Computed values

K2NaBi (P63/mmc)
functional: DFT (LDA)
volume: 36.1 Å³ per atom

Y5Ge2O12 (C2/m, monoclinic), -3.6% uniaxial strain along [100], other dimensions held
functional: DFT (r2SCAN)
mean distance to the nearest neighbour: 2.045 Å
shortest distance from Y to its first shell of neighbours: 2.218 Å
longest distance from Y to its first shell of neighbours: 2.363 Å

Li8ZrSnO8 (Amm2)
functional: GW (G₀W₀@r2SCAN)
theoretical smallest direct gap: 5.877 eV

Ti3SiC (Cmcm, orthorhombic)
functional: hybrid DFT (HSE06)
bulk modulus: 183 GPa

Mg2CdZnO4 (P3m1, trigonal), +2.4% biaxial strain in the (0001) plane, other dimensions held
functional: optPBE-vdW
electron effective mass: 0.25 electron masses

TaTi2Se4Te2 (P3m1, trigonal)
functional: r2SCAN+D3(BJ)
lattice constant a: 3.551 Å
lattice constant c: 20.17 Å
density: 6.390 g/cm³
mean distance to the nearest neighbour: 2.649 Å
shortest distance from Ti to its first shell of neighbours: 2.581 Å
longest distance from Ti to its first shell of neighbours: 2.594 Å

Cd6SSe2Te3 (Pm)
functional: DFT (LDA)
remark: doubtful: the gap is so narrow that the bands may be inverted
hole mass (harmonic mean over directions): 0.090 m_e

Ti2NbMo5 (I4/mmm)
functional: SOGGA11
density of states within about 0.4 eV of the Fermi level: 0.993 states/eV per atom

Cr2Ti3O8 (C2/m, monoclinic)
functional: DFT (r2SCAN)
density: 4.616 g/cm³
mean distance to the nearest neighbour: 1.948 Å
lattice constant a: 9.231 Å
lattice constant b: 5.902 Å
lattice constant c: 4.960 Å
β of the conventional cell: 90.70 °

NbMo (C2/m, monoclinic)
functional: HSEsol
lowest optical phonon at the zone centre (negative if imaginary): 190.9 cm⁻¹

Ca3In3Si2TaO14 (P321, trigonal)
functional: rSCAN
theoretical smallest direct gap: 3.669 eV

Mo3Ir2Cu3 (R32, rhombohedral)
functional: MACE-MPA-0 (machine-learned potential)
remark: without LO-TO splitting
highest zone-center phonon: 279 cm⁻¹

Hf3ZrS3Se5 (Cm)
functional: r2SCAN+D3(BJ)
lattice constant a: 25.16 Å
lattice constant b: 3.709 Å
lattice constant c: 6.419 Å
density: 6.405 g/cm³
mean distance to the nearest neighbour: 2.589 Å
β of the conventional cell: 104.7 °

Pt7Ni4 (P-1, triclinic)
functional: OFR2
theoretical band gap: 0.00 eV

AuNi2InSb (P3m1, trigonal)
functional: vdW-DF-cx
density of states within about 0.2 eV of the Fermi level: 0.419 states/eV per atom

TaWCoAl6 (P2, monoclinic)
functional: PET-OMat-S (machine-learned potential)
lowest optical phonon at the zone centre (negative if imaginary): -79.14 cm⁻¹

Zr2Fe3Co (P6_3/mmc, hexagonal), on the lattice of Nb2Fe3Co
functional: DFT-PBEsol
density of states within about 0.4 eV of the Fermi level: 1.167 states/eV per atom
spin polarisation near the Fermi level: 1.52 %
largest spin moment on one atom: 0.610 μB

K2TlBr3 (Immm, orthorhombic)
functional: mBEEF
electron effective mass: 0.57 electron masses

CrMn2Ni (Fm-3m, cubic)
functional: DFT (r2SCAN)
remark: doubtful
formation energy: 0.39 eV per atom

C10H6N4O4 (Fmmm, orthorhombic)
functional: v2-sregTM
remark: doubtful
hole mass (harmonic mean over directions): 1.839 m_e

YAgSe2 (C2/m, monoclinic)
functional: SCAN+rVV10
hole mass (harmonic mean over directions): 0.388 m_e

Cd2SeTe (P4/nmm, tetragonal)
functional: rev-vdW-DF2
formation energy: -0.36 eV per atom

HfAsO4F (C2/m)
functional: SevenNet-0 (machine-learned potential)
bulk modulus: 111 GPa

Ga3Al2P4As (R3m, rhombohedral)
functional: AM05
hole mass (harmonic mean over directions): 0.243 m_e

Ga2PtNiN (P4/mmm, tetragonal), at 10 GPa
functional: DFT-PBEsol
density of states within about 0.2 eV of the Fermi level: 0.380 states/eV per atom
shear modulus (Hill average): 30.82 GPa
Young's modulus (Hill average): 88.21 GPa
elastic constant C11: 246.1 GPa
elastic constant C12: 186.4 GPa
elastic constant C13: 166.4 GPa

C4Cl3CoO4Sn (R3, rhombohedral)
functional: HSE06+D3
theoretical smallest direct gap: 4.486 eV

Mg2CuAlTe4 (I-42m, tetragonal)
functional: DFT (r2SCAN)
electron effective mass: 0.18 electron masses

Y2PtPd3 (R-3m, rhombohedral)
functional: DFT (r2SCAN)
density of states within about 0.2 eV of the Fermi level: 0.473 states/eV per atom

LuN2 (Fm-3m, cubic), on the lattice of NpN2
functional: rMS-RPBEl
density of states within about 0.2 eV of the Fermi level: 1.189 states/eV per atom
mean Fermi velocity: 3.699 10⁵ m/s

RuO2 (P4_2/mnm, tetragonal)
functional: MACE-MPA-0 (machine-learned potential)
shear modulus (Hill average): 71.18 GPa
Young's modulus (Hill average): 193.3 GPa
elastic constant C11: 261.3 GPa
elastic constant C12: 187.9 GPa
elastic constant C13: 203.8 GPa
elastic constant C33: 368.5 GPa

Ca2Ir4LiSi3 (P-4m2, tetragonal)
functional: AM05
volume: 16.3 Å³ per atom

TiRuAl5 (P4/mmm, tetragonal), -2% biaxial strain in the (001) plane
functional: DFT (r2SCAN)
strain normal to the (001) plane: 1.468 %